DFT results

Compound & Symmetry & Method & Remark & Result \\
\hline
YCuNiGe₂ & I4̄m2 & r2SCAN+rVV10 & doubtful: it includes the strain energy of another functional's geometry & formation enthalpy -0.67 eV per atom \\
Ti2As & P-62m & BEEF-vdW & - & mean atomic volume 16.1 Å^3/atom \\